With HSE06 on r2SCAN+rVV10 geometries, we obtain for substitutional La on the Zr site with a paired O vacancy at the 180° domain boundary on the (010) plane in polar Pca2₁ ZrO₂ (with the tetragonal pattern reversed and the polar layers in register, which is locally Pbca, charge +1, defect at (0, 0, 0) and (0.25, -0.25, 0.25) of the non-polar parent's cell, 3-fold O site, one defect per 54 Å² of wall, wall moving with oxygen crossing the cation plane) (remark: not checked against measurements; the defect's form is only metastable; uncorrected for its images' field, which can attract the wall) a barrier to the wall stepping through the defect in the more favourable direction of 0.698 eV, an Ea for the wall step through the defect, harder direction of 0.851 eV, an overall energy barrier for the domain wall to pass the defect, easier direction of 0.928 eV and a ΔE_barrier for the DW to pass the defect, overall, harder direction of 0.995 eV.